First-principles data

derived from a search for surface states (r²SCAN) run on SrPrCuSe₃ [Pnma] (remark: may differ on a face or cut of like energy; 4f levels left out) finished: surface-to-bulk band gap ratio (semilocal DFT) = 36 %